DFT results

SmHO (No. 216)
functional: r2SCAN
modulus of elasticity in shear: 73 GPa
E-modulus: 184 GPa

ZrFeGe2 (No. 55)
functional: r2SCAN
modulus of elasticity in shear: 80 GPa
E-modulus: 200 GPa

Zr5N6 (No. 12)
functional: r2SCAN
modulus of elasticity in shear: 147 GPa
E-modulus: 360 GPa

Co3Ga2 (No. 123)
functional: r2SCAN
modulus of elasticity in shear: 72 GPa
E-modulus: 191 GPa

Pd7Se2 (No. 14)
functional: r2SCAN
modulus of elasticity in shear: 33 GPa
E-modulus: 92 GPa

HfZr2Ge2 (No. 127)
functional: r2SCAN
modulus of elasticity in shear: 89 GPa
E-modulus: 218 GPa

Ba7SnW16O48 (Cm)
functional: r2SCAN+U
modulus of elasticity in shear: 31 GPa
E-modulus: 82 GPa

CoMn2O4 (No. 141)
functional: r2SCAN+U+rVV10
modulus of elasticity in shear: 59 GPa
E-modulus: 157 GPa